According to DFT-r2SCAN, CuLa2Si3 (Fmmm, no. 69) has a mean formation energy of a set of vacancies of 2.11 eV. According to DFT-r2SCAN, Al4Fe5Tc (P4/mmm, no. 123) has a mean formation energy of a set of vacancies of 0.94 eV. According to DFT (LDA), BaPt3Cu2 (P6/mmm) has a mean formation energy of a set of vacancies of 1.66 eV. According to DFT-r2SCAN, orthorhombic PtGe has a mean formation energy of a set of vacancies of 0.59 eV. According to DFT-r2SCAN, Mg2LaSi2 (P4/mmm, no. 123) has a mean formation energy of a set of vacancies of 1.49 eV. According to DFT-PBEsol, Ni2ZrSi3 (I4/mmm, no. 139) has a mean formation energy of a set of vacancies of 1.98 eV. According to DFT-r2SCAN, GaFe7 (Im-3m, no. 229) has a mean formation energy of a set of vacancies of 1.70 eV. According to DFT-r2SCAN, Co7NiSi16 (Fm-3m) has a mean formation energy of a set of vacancies of 1.87 eV.